Simulation summary

At the SCAN+rVV10 level, the (010) surface of CaAuBiSe3 (P21/m) (8.1 Å film) (remark: doubtful: it includes the strain energy of another functional's geometry) shows a surface energy of 0.51 J m⁻².
According to PET-OMAD-S (machine-learned potential), the (0001) surface of C40 TiSi2 (P6222) (8.7 Å film) has a surface energy of 2.01 J m⁻².
At the DFT (r2SCAN) level, orthorhombic Nb2TiVO8 (100) (No. 65) (9.9 Å film) shows a surface energy of 1.16 J m⁻².
At the EAM (force field) level, rhombohedral NiAgCu5 (11-20) (No. 160) (6.5 Å film) shows a surface energy of 1.51 J m⁻².
At the DFT-PBEsol level, hexagonal AgNiS2 (11-20) (No. 194) (6.6 Å film) shows a surface energy of 0.64 J m⁻².
According to SG4, rhombohedral Zr3TaC2N2 (11-20) (No. 166) (8.0 Å film) (remark: doubtful: it includes the strain energy of another functional's geometry) has a surface energy of 3.26 J m⁻².
At the DFT (LDA) level, monoclinic Ga6P2As3Sb (010) (No. 8) (12.0 Å film) (remark: doubtful: it includes the strain energy of another functional's geometry) shows a surface energy of 0.75 J m⁻².
At the PET-OMat-S (machine-learned potential) level, rhombohedral V5Co8 (10-11) (No. 166) (11.8 Å film) shows a surface energy of 2.64 J m⁻².
At the HISS level, orthorhombic CuZn3Ga (010) (No. 63) (23.0 Å film) (remark: doubtful: it includes the strain energy of another functional's geometry) shows a surface energy of 1.04 J m⁻².
At the DFT-PBEsol level, orthorhombic SnGeO4 (001) (No. 47) (9.8 Å film) shows a surface energy of 1.07 J m⁻².
According to r2SCAN+SOC, orthorhombic HfZr2Ti2N5 (001) (No. 71) (15.6 Å film) (remark: doubtful: it includes the strain energy of another functional's geometry) has a surface energy of 2.77 J m⁻².
According to PET-OMat-S (machine-learned potential), tetragonal Mn2Fe2Co3 (001) (No. 139) (9.9 Å film) has a surface energy of 2.56 J m⁻².